Task: estimate the HSE06 result for BaMg₂Sb₂ [P3̄m1, #164].
Answer: theoretical direct band gap 2.15 eV

Task: estimate the HSE06 result for Li₄TeI₂ [P3̄m1, #164].
Answer: theoretical direct band gap 4.50 eV